Simulation summary

Formula; System; Theory; Isotropic ¹³C hyperfine coupling constant [MHz]; Dipolar part of the ¹³C hyperfine interaction, (A∥ − A_iso)/2 [MHz]; ∫(ρ↑ − ρ↓) dV over the atom's Voronoi cell [electrons]; PAW-sphere s spin population of the atom [electrons]; Atomic p spin population ρp (PAW sphere) [electrons]
4H-silicon carbide; B-vacancy pair (B_{Si}–V_{C}), 4H polytype, charge 0, spin 1/2, on the hexagonal site of C and the quasi-cubic site of Si, about Cs symmetry, nucleus: C with 4 Si at 1.87 to 1.88 Å, 1.88 Å from the atom with the most spin; HSE06; 14.0; 3.59; 0.039; 0.002; 0.014